{"formula": "α-cristobalite SiO2(101) with 4.9 single silanols per nm²", "case": "etch step (*O)3Si(OCH3) + HF(g) + H2O(g) → (*O)2SiF(OCH3) + *OH + H2O(g) (HF breaking the Si-O back bond, with H2O as the proton's relay), 1.63 nm² cell", "xc": "r2SCAN+rVV10", "ZPE correction to Ea (adsorbed state → TS) [eV]": -0.01, "ΔZPE (separated reactants → TS) [eV]": 0.17, "zero-point energy correction to the co-adsorption energy of the two reactant molecules [eV]": 0.19, "zero-point energy correction to the reaction energy from separated reactants to separated products [eV]": 0.11}
{"formula": "otherwise H-terminated Si(110)", "case": "reaction SiH2CH3* → SiH* + CH4(g) (elimination from an adsorbed fragment; the group's CH3 leaves with one of its own H atoms) at two bonded surface atoms (Si-SiH2CH3 and Si-H), 1.25 nm² cell", "xc": "r2SCAN+rVV10", "ΔZPE of the activation barrier, relative to the path's initial state [eV]": -0.07, "ZPE contribution to the reaction energy, taken to the separated products [eV]": -0.03}
{"formula": "clean Si(001)-2×1, with its top two layers of Ge", "case": "reaction SiH4(g) → SiH3* + H* (dissociative adsorption) at the two atoms of one dimer (bare Ge and bare Ge), 2.36 nm² cell", "xc": "r2SCAN+rVV10", "zero-point vibrational energy (ZPVE) correction to the barrier height, measured from the adsorbed state [eV]": -0.04, "ZPE(TS) − ZPE(separated reactants) [eV]": -0.01, "ZPE correction to the adsorption energy of the unreacted adsorbed state [eV]": 0.03, "difference in zero-point energy between the product and the separated reactants (product minus reactants) [eV]": 0.04}